Task: estimate the r2SCAN result for tetragonal ordered Zr0.5Ti0.5NiGe2 (P4mm, #99) (under 10 GPa).
Answer: wavenumber of the lowest-lying optical phonon at the Brillouin zone centre (negative if imaginary) 108.5 cm^-1

Task: estimate the PBEsol result for Cu3AsS4 (I-42m) (+1% uniaxial strain along [100]).
Answer: wavenumber of the lowest-lying optical phonon at the Brillouin zone centre (negative if imaginary) 76.24 cm^-1

Q: What does r2SCAN give for trigonal PbSiTeO6 (P312, #149) (in the PbGeTeO6 lattice)?
A: The wavenumber of the lowest-lying optical phonon at the Brillouin zone centre (negative if imaginary) is 69.86 cm^-1, the mean clamped-ion dielectric constant is 4.004, the n∞ (orientational average) is 2.001 and the linear birefringence (e-ray index minus o-ray index) is -0.035.

Q: What does PBEsol give for Cu2CdSiO4 (C2/m) (on the lattice of Cu2ZnSiO4)?
A: The wavenumber of the lowest-lying optical phonon at the Brillouin zone centre (negative if imaginary) is 101.1 cm^-1, the mean clamped-ion dielectric constant is 6.111 and the n∞ (orientational average) is 2.472.